Sr2CoN2 [I4/mmm], double counting: fixed, bands: r2scan, kelvin: 600; r2SCAN+DMFT at 600 K with a fixed double counting; proportion of states on the magnetic ions at the poorer edge of the DMFT band gap, defined as 0 if the gap is absent or set by a broad band 24 %